[r2SCAN molecular dynamics] rearranged form of fluorinated wurtzite ZnO(10-10), with F, recoil ejection of F from the surface, single trajectory, 6.659 eV given to the F on top of the slab (2 F-Zn bonds to the surface), directed 25° off the outward normal along a random unobstructed azimuth, 1.34 nm² lateral cell, 0 K: normal translational energy En of F at time 7.88 fs = 4.41 eV, normal translational energy En of F at time 15.56 fs = 3.04 eV, normal translational energy En of F at time 26.23 fs = 1.83 eV, normal translational energy En of F at time 39.03 fs = 1.19 eV, normal translational energy En of F at time 53.66 fs = 0.87 eV, normal translational energy En of F at time 71.94 fs = 0.71 eV
[r2SCAN molecular dynamics] reconstructed bare monoclinic HfO2(001) with O then replaced by 2 F at 8.5 per nm², recoil ejection of F from the surface, F sitting 2.54 Å below the top atom, 3-fold coordinated to substrate Hf, one run after a 16.88 eV kick straight out along the normal, lateral cell area 1.06 nm², 0 K: normal translational energy En of F at time 45.11 fs = 1.81 eV, normal translational energy En of F at time 58.26 fs = 1.36 eV, normal translational energy En of F at time 72.76 fs = 1.14 eV, normal translational energy En of F at time 88.09 fs = 1.06 eV